Computed values

Formula & Symmetry & System & Theory & Remark & Result \\
\hline
monoclinic HfO2(010) between Mo(110) electrodes with 5.6 more O per nm² & - & O vacancy (1.7 Å into the monoclinic HfO2(010) from the electrode's outer plane; nearest its centre are Hf at 2.0 Å, Mo at 2.1 Å and Mo at 2.2 Å) in a stack & PBEsol on r2SCAN geometries & atoms' shifts narrowly missed their lab check; one small model of the interface & defect-induced initial-state Hf 4f core-level shift for one atom 2.0 Å from the defect center 0.09 eV; defect-induced initial-state Mo 3d core-level shift for one atom 2.1 Å from the defect center -0.28 eV; defect-induced initial-state Mo 3d core-level shift for one atom 2.2 Å from the defect center -0.33 eV; defect-induced initial-state Hf 4f core-level shift for one atom 2.2 Å from the defect center -0.04 eV; defect-induced initial-state O 1s core-level shift for one atom 2.2 Å from the defect center 0.16 eV; defect-induced initial-state O 1s core-level shift for one atom 2.3 Å from the defect center 0.33 eV \\
gas-phase proton-transfer reaction Hf(CH$_3$O)$_4$ + N$_2$H$_4$ → Hf(NH$_2$NH)(CH$_3$O)$_3$ + CH$_3$OH & - & - & PBE0-D3(BJ)//ωB97X-D3(BJ) & the same calculation in ωB97M-V missed its lab check on activation energies; the saddle lies below the separated products & enthalpy of the singlet transition state relative to the separated reactants at 298 K -0.5 kJ mol⁻¹ \\
Si-I & - & Bi$_{Si}$–C$_{i}$, total spin moment of 0 μB in the +1 charge state and 1 μB in the 0 charge state, with a metastable structure in the 0 charge state & DFT-r2SCAN & - & mass-weighted atomic displacement between the relaxed +1 and 0 charge states 1.59 amu^½ Å; largest atomic displacement between the +1 and 0 charge states 0.25 Å \\
tetragonal InAlP$_2$ & #115 & Ta$_{Al}$ center & DFT-r2SCAN & - & nearest-neighbor Ta-P distance (charge state +1) 2.43 Å; magnitude of the Ta displacement from its lattice site for defect charge +1 0.01 Å; nearest-neighbor Ta-P distance (charge state 0) 2.45 Å; magnitude of the Ta displacement from its lattice site for defect charge 0 0.01 Å \\
cubic In$_2$O$_3$ & - & Ca$_{In}$ center, at the In site with 6 O neighbors (average distance 2.18 Å), spin moment 1 μB in the 0 charge state and 0 μB in the -1 charge state & HSE06 + one-dimensional multiphonon theory & the same atoms are lower as another defect; the host also self-traps holes; from an extrapolated curve; near or past the s-wave limit, so it only shows fast capture; such values missed their lab check badly, and real capture can be far faster & hole capture cross-section σ$_p$ at 300 K via direct multiphonon emission, defect charge q = -1 before capture 8.6e-14 cm²; hole capture cross-section σ$_p$ at 150 K via direct multiphonon emission, defect charge q = -1 before capture 1.6e-13 cm²; hole capture cross-section σ$_p$ at 450 K via direct multiphonon emission, defect charge q = -1 before capture 5.8e-14 cm²; hole trapping coefficient at 300 K via direct multiphonon emission, trap charge state -1 prior to capture 4.5e-07 cm³/s; E$_a$(σ$_p$) near 300 K, q = -1 before capture -0.02 eV \\
the reaction MoH2Cp2* + H* → MoH2(Cp)* + CpH* on Mo(321) precovered with 10.8 H per nm² & - & 1.67 nm² cell & optB88-vdW//rev-vdW-DF2 & the same calculation in rev-vdW-DF2 missed its lab check on clean surfaces' barriers; a lower path, on which other bonds change too, may exist; only an estimate, as no saddle converged; the clean surface's cell may differ in width; the clean surface's value is doubtful & transition-state destabilization relative to the clean surface, both energies referenced to the gas (positive = less stable) 2.22 eV \\
the aqueous cleavage of the Si-Si bond of Si(SiH3)2(OH)-SiH3 (a cluster model of silicon) by OH⁻ & - & 4 further explicit waters, etchant at 1 mol/L, associative path & ωB97M-V/SMD//B3LYP-D4 & this method missed its lab check & free energy of the product complex with respect to the isolated reactants at 25 °C -105.1 kJ mol⁻¹ \\
product complex of the gas-phase ligand exchange IrF$_6$ + Al(N(CH$_3$)$_2$)3 → Ir(N(CH$_3$)$_2$)F$_5$ + Al(N(CH$_3$)$_2$)2F & - & quartet state & PW6B95-D3(BJ)//ωB97X-D3(BJ) & not checked against measurements; spin-contaminated; strong spin-orbit coupling is left out & ΔH_298 with respect to the isolated reactants -641.3 kJ mol⁻¹ \\